Calculated properties

With DFT-r2SCAN, we obtain for Ba3Ni4Ga4 [I-43m] a minimum nickel–gallium bond distance d<sub>min</sub> of 2.50 Å and a minimum barium–gallium bond distance d<sub>min</sub> of 3.18 Å.